Simulation summary

Q: What does HSE06 (relaxed in HSE06) give for O interstitial in amorphous InGaZnO4 (cooling rate 3 K/ps) (at a site where it rests at charge 0 as a peroxide ion, with O bonded to Ga at 1.98 Å, In at 2.39 Å, In at 2.48 Å, and O bonded to Zn at 2.09 Å, Zn at 2.12 Å, Ga at 2.13 Å) (remark: a learned potential made the glass; not checked against measurements, and a related check on crystals missed; one site in one model)?
A: The transition level below conduction band (0/-1) is 0.31 eV and the transition level above valence band (0/-1) is 2.39 eV.

Q: What does PBEsol on HSE06 geometries give for a missing germanium atom in argutite (GeO2) (charge 0, spin 1, about Cs symmetry, nucleus: O with 1 O at 1.23 Å, part of the defect and with the most spin) (remark: a lower, rearranged state exists; the state is in doubt; the ground state is unsure)?
A: The isotropic ¹⁷O hyperfine coupling a is -31.2 MHz, the axial ¹⁷O hyperfine coupling b (A∥ = a + 2b) is 50.3 MHz, the quadrupole coupling eQVzz/h of ¹⁷O is -9.00 MHz and the net spin on the atom (in its Voronoi cell) is 1.073 electrons.

Task: estimate the PBE0-D3(BJ)//ωB97X-D3(BJ) result for the gas-phase DEA channel CoCl(NH2) + e⁻ → CoCl + NH2⁻ (remark: not checked against measurements).
Answer: thermochemical threshold energy at 0 K 2.84 eV

Task: estimate the PBEsol ΔSCF on r²SCAN+rVV10 geometries result for an F atom (in F3S; bonded to S; F-S 1.55 Å; one of 2 alike) of reacted SF6 (split into F3S (on O) and 3 × F (on Mo)) on Mo(110)-(2×1)-O (θ = 1/2, 3-fold hollow sites) (adsorbed at a surface density of 0.89 × 10¹⁴ per cm²) (remark: its lab check passed, but had no case like this; other products may be lower).
Answer: core-level F 1s binding energy (from the Fermi level, calibrated to one measured line) 687.22 eV